## BaPbSn₂O₆ (Amm2, No. 38), +1% biaxial strain in the (001) plane, other dimensions held
r2SCAN results
calculated smallest direct gap: 2.236 eV

## natisite-type lithium titanium silicate
HSEsol results
calculated smallest direct gap: 5.509 eV

## AlB₃N₄ (Pm, No. 6)
WC results
calculated smallest direct gap: 3.567 eV

## InGaAl₂N₄ (P-42m, No. 111), +1% uniaxial strain along [100]
HSE06@PBE results
calculated smallest direct gap: 2.882 eV

## Ga4NP3 (P-4m2), +4.5% shear strain between [100] and [001]
PBE0@PBE results
calculated smallest direct gap: 1.858 eV

## Y₃Sc₂GaN₆ (P2/m, No. 10)
LDA results
calculated smallest direct gap: 0.280 eV

## AlIn₂N₃ (P-3m1, No. 164), on the lattice of AlSc2N3
GW (G0W0@PBE) results
calculated smallest direct gap: 2.620 eV

## ZrSi₂N₄ (I-42d, No. 122)
HSE06@PBE results
calculated smallest direct gap: 4.602 eV

## zinc-blende cadmium sulfide (F-43m, No. 216), -0.75% biaxial strain in the (111) plane
GW (G0W0@PBE) results
calculated smallest direct gap: 1.928 eV
experiment: unstrained CdS (sphalerite, F-43m): band gap = 2.42 eV (298 K)

## InGa2Al3P6 (P31m)
r2SCAN results
calculated smallest direct gap: 2.079 eV

## MgH2O2, sheet
LDA results
calculated smallest direct gap: 3.873 eV

## Sn3S4Se2, sheet
HSE06@PBE results
calculated smallest direct gap: 1.759 eV

## LuAl₂GaO₆ (R3, No. 146)
rSCAN results
calculated smallest direct gap: 4.804 eV

## NaAuBr₃ (C2/m, No. 12), +3.38% shear strain between [001] and [010]
optB88-vdW results
calculated smallest direct gap: 0.341 eV

## Al₂TaNbO₈ (Cm, No. 8), +3.6% biaxial strain in the (001) plane, other dimensions held
PBE results
calculated smallest direct gap: 3.636 eV

## PtPdSe₂S₂ (P-1, No. 2)
PBE0@PBE results
calculated smallest direct gap: 2.260 eV